| Formula | Space group | Method | Result |
|---|---|---|---|
| Hf3Ti3In2 | Pmmm, orthorhombic | r2SCAN meta-GGA | total magnetic moment per atom 0.09 μB per atom |
| RaSbO2Br | Cmcm | r2SCAN meta-GGA | main component V_zz of the EFG tensor at Ra -5.24 ×10²¹ V/m²; radium electric field gradient (EFG) asymmetry parameter 0.57; main component V_zz of the EFG tensor at Sb -28.3 ×10²¹ V/m²; antimony electric field gradient (EFG) asymmetry parameter 0.30; size of the Sb NMR quadrupolar coupling C_Q 372 MHz; highest nuclear quadrupole resonance frequency of antimony 110 MHz |
| CaFeV(P2O7)2 | P1, triclinic | r²SCAN+U shifted to the HSE06 gap | refractive index for 589 nm light polarised at an angle of 47° to the b-axis 1.71; refractive index for 589 nm light polarised at an angle of 46° to the b-axis 1.73; refractive index at 42° from [001] at a wavelength of 589 nm 1.76 |
| Sr2SnS5 | P2_12_12, orthorhombic | r2SCAN meta-GGA | V/N 24.2 Å3/atom |